DFT results

Compound  Space group  Case  Theory  Remark  γ_surf [J/m²]
(10-10)-oriented RbZn₂Sb₂ surface  P-3m1, trigonal  -  DFT (r2SCAN)  -  0.35
(001)-oriented CuAu-type In₀.₅Ga₀.₅As surface  -  -  r²SCAN+rVV10  -  0.90
(110)-oriented half-Heusler ScPtSb surface  F-43m, cubic  -  DFT (r2SCAN)  -  1.35
CsSmW2O8  C2/c  (001) surface  r²SCAN+rVV10  -  0.84
(20-23)-oriented CaAs₂O₆ surface  P6₃/mcm, hexagonal  -  DFT (r2SCAN)  -  0.97
(10-11)-oriented BaHg₅ surface  P6/mmm, hexagonal  -  DFT (PBEsol)  perhaps lowered by a distortion  0.43
(0001)-oriented SrSnTeO₆ surface  P312, trigonal  -  DFT (r2SCAN)  -  0.90
(11-21)-oriented Cs₄Ba₃Bi(CO₃)₄SeF₃ surface  P-6m2, hexagonal  -  r²SCAN+rVV10  -  0.48
(11-2)-oriented Ni₃Rh₈ surface  C2/m, monoclinic  -  DFT (r2SCAN)  -  2.44
(110)-oriented BaAg₂P₄ surface  Fddd, orthorhombic  -  r²SCAN+rVV10  -  0.72
(10-13)-oriented anti-NiAs-type RhB surface  -  -  DFT (r2SCAN)  -  2.15
(310)-oriented MgZn₂O₃ surface  Cmc2₁, orthorhombic  -  DFT (r2SCAN)  -  1.24
CuP2Se  C2/m  (001) surface  DFT (r2SCAN)  -  0.08
(221)-oriented MgAl₃ surface  Pm-3m, cubic  -  DFT (r2SCAN)  -  0.92
(0001)-oriented Na₃Li(CN₂)₂ surface  R-3, rhombohedral  -  DFT (r2SCAN)  -  0.26
(331)-oriented LiAu₂Sn surface  Fm-3m, cubic  -  DFT (r2SCAN)  -  0.57
(210)-oriented PbSe₃ surface  P-42₁m, tetragonal  -  r²SCAN+rVV10  perhaps lowered by a distortion  0.41
(40-1)-oriented ScSbTe₂I₂ surface  C2/m, monoclinic  -  r²SCAN+D4  -  0.14
PbSn3O8  Immm  (100) surface  r²SCAN+rVV10  -  1.31
(10-11)-oriented ordered ReGe₀.₅Si₀.₅ surface  P-6m2, hexagonal  -  DFT (r2SCAN)  -  2.17
(110)-oriented Mg₂SnN surface  Pbcm, orthorhombic  -  DFT (r2SCAN)  perhaps lowered by a distortion  0.82
CsAlO2  Cmce  (010) surface  DFT (r2SCAN)  -  0.14
Cu8GeS6  Pmn21  (110) surface  DFT (r2SCAN)  -  0.29
(02-21)-oriented PdTe surface  R3m, rhombohedral  -  DFT (r2SCAN)  -  0.57